With OFR2, we obtain for InB3P4 (space group Cm, #8) a formation energy per atom of -0.1 eV atom⁻¹.
With MACE-MPA-0 (machine-learned potential), we obtain for BaSr3Au2O4I2 (space group Cm) a formation energy per atom of -2.0 eV atom⁻¹.
Calculations on AlGa3P3As (space group R3m, #160) with PET-OMat-S (machine-learned potential) yield a formation energy per atom of -0.4 eV atom⁻¹.
Calculations on Y6Al2N (space group Fm-3m, #225) with DFT-r2SCAN yield a formation energy per atom of -0.7 eV atom⁻¹.
Calculations on ZrNbCN (space group P4/mmm, #123) with DFT-HSE06 (remark: doubtful: it includes the strain energy of another functional's geometry) yield a formation energy per atom of -1.2 eV atom⁻¹.
Calculations on Ni6SnSb (space group P-6m2, #187) with r2SCAN+rVV10 (remark: doubtful: it includes the strain energy of another functional's geometry) yield a formation energy per atom of -0.1 eV atom⁻¹.
With DFT-r2SCAN, we obtain for CuGa3Sb2Se2 (space group P-4m2) a formation energy per atom of -0.4 eV atom⁻¹.
Calculations on SnSi4Ge2C (space group Pm, #6) with PET-MAD-S 1.6 (machine-learned potential) yield a formation energy per atom of 0.3 eV atom⁻¹.
Calculations on CaAgIn (space group I4/mmm, #139) with DFT-HSE06 (remark: doubtful: it includes the strain energy of another functional's geometry) yield a formation energy per atom of -0.4 eV atom⁻¹.
With DFT-HSE06, we obtain for ZrW2SSe5 (space group P3m1) (remark: doubtful: it includes the strain energy of another functional's geometry) a formation energy per atom of -0.7 eV atom⁻¹.
Calculations on Cu2Ag2In (space group Cm, #8) with DFT-HSE06 yield a formation energy per atom of 0.0 eV atom⁻¹.
Calculations on Hf2TaNbSiGe (space group C2/c) with WC (remark: doubtful: it includes the strain energy of another functional's geometry) yield a formation energy per atom of -0.7 eV atom⁻¹.
Calculations on CuZnGe (space group F-43m, #216) with rev-vdW-DF2 yield a formation energy per atom of 0.0 eV atom⁻¹.
Calculations on NaCuC2 (space group P4/mmm) with RPA@r2SCAN yield a formation energy per atom of 0.2 eV atom⁻¹.
With LAK, we obtain for NbPt2S5Se (space group P3m1, #156) (remark: doubtful: it includes the strain energy of another functional's geometry) a formation energy per atom of -0.7 eV atom⁻¹.
With DFT (LDA), we obtain for Ag5Sn (space group R32, #155) (remark: doubtful: it includes the strain energy of another functional's geometry) a formation energy per atom of 0.0 eV atom⁻¹.
With r2SCAN+rVV10, we obtain for Sr3PbSe4 (space group Pmmm, #47) (remark: doubtful: it includes the strain energy of another functional's geometry) a formation energy per atom of -2.0 eV atom⁻¹.
With DFT-r2SCAN, we obtain for SrMg2P2 (space group P-3m1, #164) a formation energy per atom of -1.2 eV atom⁻¹.
With DFT-PBEsol, we obtain for Rb2PbCl6 (space group P-3m1, #164) a formation energy per atom of -1.4 eV atom⁻¹. As measured, Rb2PbCl6 (Fm-3m) has a formation enthalpy of -1293 kJ/mol (single crystal, 298 K).
Calculations on Cs4CuAu2Ag (space group Pmm2, #25) with DFT-HSE06 yield a formation energy per atom of 0.0 eV atom⁻¹.
With SCAN, we obtain for Ti2V (space group P-3m1, #164) (remark: doubtful: it includes the strain energy of another functional's geometry) a formation energy per atom of 0.1 eV atom⁻¹.
With SG4, we obtain for Al4BAs3Sb2 (space group R3m, #160) a formation energy per atom of 0.1 eV atom⁻¹.
Calculations on LaCu2InO4 (space group P-3m1, #164) with DFT-r2SCAN yield a formation energy per atom of -1.8 eV atom⁻¹.
With DFT-HSE06, we obtain for MgTaCu2 (space group P4/mmm) (remark: doubtful: it includes the strain energy of another functional's geometry) a formation energy per atom of 0.1 eV atom⁻¹.
With DFT-HSE06, we obtain for V2Ru2CoPt3 (space group Fmmm, #69) a formation energy per atom of -0.3 eV atom⁻¹.
Calculations on TaNbAl4 (space group F-43m, #216) with OFR2 yield a formation energy per atom of -0.2 eV atom⁻¹.
With AM05, we obtain for Pb3Sn2ZnTe6 (space group C2/m) (remark: doubtful: it includes the strain energy of another functional's geometry) a formation energy per atom of -0.3 eV atom⁻¹.
Calculations on Mg2Ge4S3Se3 (space group Cm, #8) with DFT-r2SCAN yield a formation energy per atom of -0.6 eV atom⁻¹.
With TM, we obtain for HfZr2Ru3Fe3Si3 (space group Imm2) a formation energy per atom of -0.7 eV atom⁻¹.
Calculations on CuPtAl2 (space group Pmmm, #47) with MACE-MPA-0 (machine-learned potential) (remark: doubtful: it relaxed to a cell whose proportions differ from the given one's by over 8%) yield a formation energy per atom of -0.6 eV atom⁻¹.
With DFT-HSE06, we obtain for HfMnCoGe (space group F-43m, #216) a formation energy per atom of 0.1 eV atom⁻¹.
Calculations on SnVS4 (space group R3m) with HSE06+D3(BJ) yield a formation energy per atom of -0.6 eV atom⁻¹.